1. YZn11 in I41/amd, no. 141: r²SCAN states at the Fermi level per eV per atom of its element (Y 4d) 0.68, states at the Fermi level per eV per atom of its element (Zn 3d) 0.006
2. MnPdRh2S8 in P2/m, no. 10: r²SCAN states at the Fermi level per eV per atom of its element (Mn 3d) 0.32, states at the Fermi level per eV per atom of its element (Pd 4d) 1.03, states at the Fermi level per eV per atom of its element (Rh 4d) 0.76, states at the Fermi level per eV per atom of its element (S 3p) 0.30
3. C4Ti3W in R-3m, no. 166: r²SCAN states at the Fermi level per eV per atom of its element (Ti 3d) 0.27, states at the Fermi level per eV per atom of its element (W 5d) 0.43, states at the Fermi level per eV per atom of its element (C 2p) 0.13
4. Sr3LaBiCu2HgO10 in P1: r2SCAN+U states at the Fermi level per eV per atom of its element (Hg 5d) 0.009, states at the Fermi level per eV per atom of its element (O 2p) 0.12
5. NiTiZn3 in Pm-3m, no. 221: r²SCAN states at the Fermi level per eV per atom of its element (Ti 3d) 1.02, states at the Fermi level per eV per atom of its element (Ni 3d) 0.44, states at the Fermi level per eV per atom of its element (Zn 3d) 0.010
6. Ag5Y2 in Ibam, no. 72: r²SCAN states at the Fermi level per eV per atom of its element (Y 4d) 1.34, states at the Fermi level per eV per atom of its element (Ag 4d) 0.052
7. CuPtTiZn in F-43m, no. 216: r²SCAN states at the Fermi level per eV per atom of its element (Ti 3d) 1.75, states at the Fermi level per eV per atom of its element (Pt 5d) 0.23, states at the Fermi level per eV per atom of its element (Cu 3d) 0.25, states at the Fermi level per eV per atom of its element (Zn 3d) 0.011
8. Zr3CoZn in C2/m: r²SCAN states at the Fermi level per eV per atom of its element (Zr 4d) 1.22, states at the Fermi level per eV per atom of its element (Co 3d) 0.79, states at the Fermi level per eV per atom of its element (Zn 3d) 0.024
9. CSnTh3 in Cmcm, no. 63: r²SCAN states at the Fermi level per eV per atom of its element (Th 6d) 0.76, states at the Fermi level per eV per atom of its element (Th 5f) 0.22, states at the Fermi level per eV per atom of its element (Sn 5s) 0.027, states at the Fermi level per eV per atom of its element (Sn 5p) 0.31, states at the Fermi level per eV per atom of its element (C 2p) 0.099
10. Sn4Y3Zn4 in Immm, no. 71: r²SCAN states at the Fermi level per eV per atom of its element (Y 4d) 0.67, states at the Fermi level per eV per atom of its element (Zn 3d) 0.008, states at the Fermi level per eV per atom of its element (Sn 5s) 0.011, states at the Fermi level per eV per atom of its element (Sn 5p) 0.14
11. GaIn4Sn2 in R-3m, no. 166: r²SCAN states at the Fermi level per eV per atom of its element (In 5s) 0.11, states at the Fermi level per eV per atom of its element (In 5p) 0.30, states at the Fermi level per eV per atom of its element (Ga 4s) 0.065, states at the Fermi level per eV per atom of its element (Ga 4p) 0.45, states at the Fermi level per eV per atom of its element (Sn 5s) 0.068, states at the Fermi level per eV per atom of its element (Sn 5p) 0.41
12. AlScSnZn in Pmmm, no. 47: r²SCAN states at the Fermi level per eV per atom of its element (Sc 3d) 0.65, states at the Fermi level per eV per atom of its element (Zn 3d) 0.010, states at the Fermi level per eV per atom of its element (Al 3p) 0.23, states at the Fermi level per eV per atom of its element (Sn 5s) 0.064, states at the Fermi level per eV per atom of its element (Sn 5p) 0.21
13. Mg15Sr2Zn2 in R-3m, no. 166: r²SCAN states at the Fermi level per eV per atom of its element (Sr 4d) 1.16, states at the Fermi level per eV per atom of its element (Zn 3d) 0.003
14. Ir2NiZn3Zr3 in P-62m, no. 189: r²SCAN states at the Fermi level per eV per atom of its element (Zr 4d) 0.99, states at the Fermi level per eV per atom of its element (Ni 3d) 0.44, states at the Fermi level per eV per atom of its element (Ir 5d) 0.36, states at the Fermi level per eV per atom of its element (Zn 3d) 0.013
15. AsRu6V5 in Immm, no. 71: r²SCAN states at the Fermi level per eV per atom of its element (V 3d) 0.90, states at the Fermi level per eV per atom of its element (Ru 4d) 0.43, states at the Fermi level per eV per atom of its element (As 4s) 0.056, states at the Fermi level per eV per atom of its element (As 4p) 0.052
16. Ge3Si3Ti10 in P-62m, no. 189: r²SCAN states at the Fermi level per eV per atom of its element (Ti 3d) 0.74, states at the Fermi level per eV per atom of its element (Ge 4s) 0.003, states at the Fermi level per eV per atom of its element (Ge 4p) 0.055, states at the Fermi level per eV per atom of its element (Si 3p) 0.052
17. Sr11Zn4In9 in Cmmm: r²SCAN states at the Fermi level per eV per atom of its element (Sr 4d) 0.47, states at the Fermi level per eV per atom of its element (Zn 3d) 0.006, states at the Fermi level per eV per atom of its element (In 5s) 0.029, states at the Fermi level per eV per atom of its element (In 5p) 0.49
18. CaPdSn3 in I4mm, no. 107: r²SCAN states at the Fermi level per eV per atom of its element (Ca 3d) 0.18, states at the Fermi level per eV per atom of its element (Pd 4d) 0.14, states at the Fermi level per eV per atom of its element (Sn 5s) 0.045, states at the Fermi level per eV per atom of its element (Sn 5p) 0.30
19. AgCl8MnPb2 in P2/m, no. 10: r2SCAN+U+rVV10 states at the Fermi level per eV per atom of its element (Ag 4d) 0.95, states at the Fermi level per eV per atom of its element (Pb 6s) 0.15, states at the Fermi level per eV per atom of its element (Pb 6p) 0.026, states at the Fermi level per eV per atom of its element (Mn 3d) 0.32, states at the Fermi level per eV per atom of its element (Cl 3p) 0.31
20. Al4Au3La2Mg in P-4m2, no. 115: r²SCAN states at the Fermi level per eV per atom of its element (La 5d) 0.88, states at the Fermi level per eV per atom of its element (La 4f) 0.088, states at the Fermi level per eV per atom of its element (Au 5d) 0.091, states at the Fermi level per eV per atom of its element (Al 3p) 0.45
21. Ag4GaInLi2 in P4/mmm, no. 123: r²SCAN states at the Fermi level per eV per atom of its element (Ag 4d) 0.056, states at the Fermi level per eV per atom of its element (In 5s) 0.085, states at the Fermi level per eV per atom of its element (In 5p) 0.64, states at the Fermi level per eV per atom of its element (Ga 4s) 0.077, states at the Fermi level per eV per atom of its element (Ga 4p) 0.64
22. Au2In2Pd in R-3m, no. 166: r²SCAN states at the Fermi level per eV per atom of its element (Pd 4d) 0.16, states at the Fermi level per eV per atom of its element (Au 5d) 0.074, states at the Fermi level per eV per atom of its element (In 5s) 0.10, states at the Fermi level per eV per atom of its element (In 5p) 0.27
23. Y2ScAl6 in P6/mmm: r²SCAN states at the Fermi level per eV per atom of its element (Y 4d) 0.61, states at the Fermi level per eV per atom of its element (Sc 3d) 0.75, states at the Fermi level per eV per atom of its element (Al 3p) 0.19
24. IrLa3Mg in P-1, no. 2: r²SCAN states at the Fermi level per eV per atom of its element (La 5d) 1.00, states at the Fermi level per eV per atom of its element (La 4f) 0.097, states at the Fermi level per eV per atom of its element (Ir 5d) 0.21
25. Fe2Se4V in Cm, no. 8: r2SCAN+rVV10 states at the Fermi level per eV per atom of its element (Fe 3d) 0.90, states at the Fermi level per eV per atom of its element (V 3d) 0.57, states at the Fermi level per eV per atom of its element (Se 4p) 0.21
26. La6Mg23 in Fm-3m: r²SCAN states at the Fermi level per eV per atom of its element (La 5d) 1.82, states at the Fermi level per eV per atom of its element (La 4f) 0.12
27. CrCu3STe3 in R3m, no. 160: r²SCAN states at the Fermi level per eV per atom of its element (Cu 3d) 0.14, states at the Fermi level per eV per atom of its element (Cr 3d) 0.63, states at the Fermi level per eV per atom of its element (Te 5s) 0.004, states at the Fermi level per eV per atom of its element (Te 5p) 0.29, states at the Fermi level per eV per atom of its element (S 3p) 0.14
28. Al7Pd2Zr3 in R-3m, no. 166: r²SCAN states at the Fermi level per eV per atom of its element (Zr 4d) 0.68, states at the Fermi level per eV per atom of its element (Pd 4d) 0.092, states at the Fermi level per eV per atom of its element (Al 3p) 0.11
29. NaMnHfS4 in Cm: r²SCAN states at the Fermi level per eV per atom of its element (Mn 3d) 0.38, states at the Fermi level per eV per atom of its element (Hf 5d) 0.046, states at the Fermi level per eV per atom of its element (S 3p) 0.20
30. Co6NbSc5 in Immm, no. 71: r²SCAN states at the Fermi level per eV per atom of its element (Sc 3d) 0.22, states at the Fermi level per eV per atom of its element (Nb 4d) 0.53, states at the Fermi level per eV per atom of its element (Co 3d) 0.15
31. Nb9Ta2 in C2/m, no. 12: r²SCAN states at the Fermi level per eV per atom of its element (Ta 5d) 1.15, states at the Fermi level per eV per atom of its element (Nb 4d) 1.20
32. IrAl4Ge in I41/amd: r²SCAN states at the Fermi level per eV per atom of its element (Ir 5d) 0.18, states at the Fermi level per eV per atom of its element (Al 3p) 0.24, states at the Fermi level per eV per atom of its element (Ge 4s) 0.028, states at the Fermi level per eV per atom of its element (Ge 4p) 0.26